First-principles data

At the r2SCAN+U level, K3FeTe2O9 (P-3m1) shows a Te 5p electron count per atom (filled states) of 1.3, an occupied Te 5p band centre relative to EF of -5.86 eV, an O 2p electron count per atom (filled states) of 5.1 and an occupied O 2p band centre relative to EF of -2.35 eV. According to r2SCAN meta-GGA, TiNbAl6 (P4/mmm) has a Ti 3d electron count per atom (filled states) of 3.2, an occupied Ti 3d band centre relative to EF of -1.45 eV, a Nb 4d electron count per atom (filled states) of 4.7, an occupied Nb 4d band centre relative to EF of -2.21 eV, an Al 3p electron count per atom (filled states) of 2.1 and an occupied Al 3p band centre relative to EF of -3.68 eV.